First-principles data

SG4 run on In2AlSe2S2 (space group C2/m) finished: formation enthalpy = -0.6 eV/atom
PET-OMAD-S (machine-learned potential) run on V2RbCsN4 (space group F-43m) finished: lowest optical-branch frequency at the BZ center (negative for an imaginary mode) = 26.66 1/cm
MACE-MPA-0 (machine-learned potential) run on Rh3Sc3Ge2Si (space group P-62m) finished: volume per atom = 16 Å3/atom
HISS+SOC run on Ga3AlN3As (space group P3m1), +1.2% shear strain between [1-100] and [11-20] finished: electronic density of states near the Fermi level (within about 0.2 eV) = 0.054 states/eV per atom, ΔE vs. the undeformed cell = 0.462 meV per atom, shear stress σs = 1.008 GPa
PET-OMat-S (machine-learned potential) run on MnCoNiMg (space group F-43m) finished: bulk modulus = 123 GPa
PBEsol run on TaWTiC3 (space group Imm2) finished: bulk modulus = 336 GPa
r2SCAN run on Ga4Bi3As (space group R3m) (remark: metallic, and in good metals electrons carry most of the heat; the lattice part leaves out scattering by electrons, so may be too high) finished: lowest optical-branch frequency at the BZ center (negative for an imaginary mode) = 28.64 1/cm, isotropic average of the lattice thermal conductivity tensor at room temperature = 8.571 W/(m K), in-plane (⊥ c) lattice thermal conductivity at room temperature = 9.068 W/(m K), κL,c(300 K) = 7.577 W/(m K), mean κ_lat of the monoisotopic crystal at room temperature = 8.629 W/(m K)
r2SCAN run on MgAuCaSi2 (space group I-4m2) finished: volume per atom = 19 Å3/atom
HSE06+D3 run on B2Se2ClF (space group Amm2) finished: computed energy band gap = 3.2 eV
PBEsol run on BiCs2OF5 (space group I4mm), on the lattice of Cs2VOF5 (remark: without LO-TO splitting) finished: highest phonon wavenumber at q = 0 (without LO–TO splitting) = 683 1/cm
PBEsol run on SnGeN2 (space group I-42d) (remark: without LO-TO splitting) finished: highest phonon wavenumber at q = 0 (without LO–TO splitting) = 769 1/cm
PBEsol run on AgK2Sb (space group Cmcm), -1.5% uniaxial strain along [100] (remark: doubtful) finished: εs = 12